First-principles data

Mg3HgTe4 (P-43m) (under 2 GPa) was studied in r2SCAN meta-GGA, where its lowest optical phonon frequency at Γ (imaginary shown as negative) equals 27.14 cm⁻¹.